Computed values

[r2SCAN+rVV10] clean Ru(0001), tris(acetylacetonato)ruthenium adsorbed on a full inhibitor layer of bis(dimethylamino)dimethylsilane (bound by SiMe2(NMe2)2 → SiC6H17N2* + ½ H2; 1.9 per nm²), supercell area of 1.57 nm² (remark: not checked against measurements): E_ads of the molecule (negative = bound) = -1.09 eV
[optB88-vdW//r2SCAN+rVV10] clean W(110), MoCl5 adsorbed on a full inhibitor layer of butanethiol (bound by BuSH → C4H9S* + ½ H2; 6.1 per nm²), supercell area of 1.48 nm² (remark: not checked against measurements; the adsorbed precursor is ionized, so this holds only at about one per cell): E_ads of the molecule (negative = bound) = -1.51 eV
[HSE06-D3(BJ)//r2SCAN+rVV10] amorphous Si3N4 film surface with NH2 and NH site densities of 4.3 and 4.3 nm⁻², respectively, tricarbonyl(trimethylenemethane)ruthenium adsorbed on a full inhibitor layer of 1,2-ethanedithiol (bound by ethanedithiol + NH2* → C2H5S2* + NH3; 3.4 per nm²), supercell area of 1.16 nm² (remark: not checked against measurements; one patch of a glass that a learned potential made; the reference layer relaxed to a lower form; the slab has a lower form): E_ads of the molecule (negative = bound) = -0.57 eV
[r2SCAN+rVV10] Cu(100)-c(2×2)-Cl (fourfold hollow sites), tricarbonyl(trimethylenemethane)ruthenium adsorbed, supercell area of 1.01 nm² (remark: not checked against measurements): E_ads of the molecule (negative = bound) = -0.47 eV
[rev-vdW-DF2//r2SCAN+rVV10] amorphous HfO2 with 6.7 OH per nm², HfCl4 adsorbed on a full inhibitor layer of isopropanol (bound by iPrOH + OH* → C3H7O* + H2O; 5.0 per nm²), 1.19 nm² cell (remark: not checked against measurements; one patch of a glass that a learned potential made): E_ads of the molecule (negative = bound) = -0.40 eV
[r2SCAN+rVV10] clean TiN(100), bis(ethylcyclopentadienyl)ruthenium adsorbed on a full inhibitor layer of pentanenitrile (bound by BuCN → C5H8N* + ½ H2; 2.8 per nm²), supercell area of 1.78 nm² (remark: not checked against measurements): E_ads of the molecule (negative = bound) = -0.86 eV
[optB88-vdW//r2SCAN+rVV10] amorphous SiO2 with an OH density of 4.1 nm⁻² and an adsorbed O-Ru(cymene)(chd·H)* left by O-H* + Ru(cymene)(chd), H2 adsorbed, supercell area of 1.45 nm² (remark: not checked against measurements; one patch of a glass that a learned potential made; the precursor's own reaction is doubtful; the slab has a lower form): E_ads of the molecule (negative = bound) = -0.20 eV
[rev-vdW-DF2//r2SCAN+rVV10] amorphous MoO3 with 4.1 OH per nm² (a model of molybdenum's native oxide), carrying the product of MoOCl4 → MoOCl3* + Cl*, H2 adsorbed, supercell area of 1.46 nm² (remark: not checked against measurements; one patch of a glass that a learned potential made; the precursor's own reaction is doubtful): E_ads of the molecule (negative = bound) = -0.03 eV
[optB88-vdW//r2SCAN+rVV10] amorphous WO3 with 4.1 OH per nm² (a model of tungsten's native oxide), MoCl5 adsorbed on a full inhibitor layer of 3-hexyne (bound by hexyne + H* → C6H11*; 2.7 per nm²), less one molecule per cell,, 1.46 nm² cell (remark: not checked against measurements; one patch of a glass that a learned potential made): E_ads of the molecule (negative = bound) = -1.04 eV
[rev-vdW-DF2//r2SCAN+rVV10] clean Mo(110), MoF6 adsorbed on a full inhibitor layer of (dimethylamino)trimethylsilane (bound by SiMe3(NMe2) → SiC5H14N* + ½ H2; 2.0 per nm²), supercell area of 1.54 nm² (remark: not checked against measurements): E_ads of the molecule (negative = bound) = -2.00 eV
[RPBE//r2SCAN+rVV10] clean TiC(100), (cyclopentadienyl)tris(dimethylamido)hafnium adsorbed, supercell area of 1.21 nm² (remark: not checked against measurements): E_ads of the molecule (negative = bound) = 1.77 eV